Simulation summary

formula & case & functional & remark & ¹¹⁵In NMR quadrupolar coupling parameter C_Q [MHz] \\
\hline
amorphous InGaZnO4 of low density (5.24 g/cm³) & In atom (bonded to 6 O; 3.39 Å from the defect) at interstitial H (charge -1; as H on metal; nearest metals In at 1.8 Å, In at 1.9 Å, Zn at 2.6 Å, Ga at 2.8 Å and In at 3.4 Å) & HSE06 on r²SCAN geometries & such values missed their lab check, which had only other elements; a learned potential made the glass; usually not the lowest form at this charge; includes a lasting rearrangement of the glass & 83 \\